First-principles data

crystal  space group  case  functional  result
molybdenum  No. 229  Cl_Mo-N_i pair, supercell of 108 sites, d$_{pair}$ = 3.79 Å, no host neighbors in common, CN(N–Mo) = 6  DFT (r2SCAN)  excess relaxation volume of the pair over the two separated defects combined 0.1 Å³; largest displacement among the host lattice atoms 0.38 Å; Cl Bader charge -0.79 e; shortest Cl-Mo interatomic distance 2.50 Å; distance of the chlorine atom from its nominal lattice position 0.42 Å; N Bader charge -1.52 e
elemental rhodium  No. 225  Ti_Rh-N_i pair, 3.38 Å pair in a 108-site cell, 3 host atoms common to both first shells, N–Rh coordination number 6  DFT (r2SCAN)  excess relaxation volume of the pair over the two separated defects combined -0.2 Å³; largest displacement among the host lattice atoms 0.11 Å; Ti Bader charge 1.53 e; shortest Ti-Rh interatomic distance 2.64 Å; distance of the titanium atom from its nominal lattice position 0.07 Å; N Bader charge -0.88 e